Calculated properties

With HSE06, we obtain for Mg-doped polar orthorhombic Hf₀.₂₅Zr₀.₇₅O₂ (Pca2₁) with Mg on 3.12% of cation sites and charge-compensating vacancies on 1.56% of O sites (0 GPa, Zr₂₄Hf₇MgO₆₃ quasirandom supercell, single configuration, single domain, 1-axis on the long axis, 3-axis on the polarization vector as defined from cubic fluorite) (remark: not checked against measurements) a C44 of 85 GPa, a C55 of 75 GPa and a C66 of 114 GPa.
Calculations on the (Si(Al)–Ca(Al)) defect complex in AlN (charge +1, spin 1/2, about C1 symmetry, nucleus: N with 4 Al at 1.86 to 1.90 Å, 2.79 Å from the atom with the most spin) with HSE06 yield a ¹⁴N isotropic hyperfine coupling constant of 3.66 MHz, an axial part b of the ¹⁴N hyperfine interaction (A∥ = a_iso + 2b) of 3.18 MHz, a ¹⁴N nuclear quadrupole coupling constant of 0.10 MHz, an asymmetry parameter η of 0.79, a net unpaired spin inside the atomic Voronoi polyhedron of 0.055 electrons and an atomic s spin population ρ_s (PAW sphere) of 0.002 electrons.
Calculations on decomposition of surface-bound Rh(cyclo-C(CH₂)CHCHCHCH) to adsorbed Rh and adsorbed cyclo-C(CH₂)CHCHCHCH on rhodium (100) with RPBE//rev-vdW-DF2 (remark: this method puts whole depositions too far uphill; an adsorbate's ring lies on the surface, and has nearly left its metal) yield a Δ_rE for separately adsorbed species of -0.09 eV.
Calculations on an O atom (bonded to 2 Ga and 1 Zn at 1.82 to 1.97 Å) (the lower in coupling of 2 such) in gallium zinc oxide (amorphous, 5 Ga per 1 Zn) (non-defective cell, melt-quench realization 4) with LAK on r2SCAN geometries (remark: such values missed their lab check; a learned potential made the glass) yield a NQCC C_Q for ¹⁷O of 4.97 MHz.